DFT results

Rb4K2Au4BrCl (Imm2) / HSE06 (remark: doubtful: it includes the strain energy of another functional's geometry) / energy of mixing from Rb6Au4BrCl and K6Au4BrCl in the I4/mmm structure: 2.251 meV/atom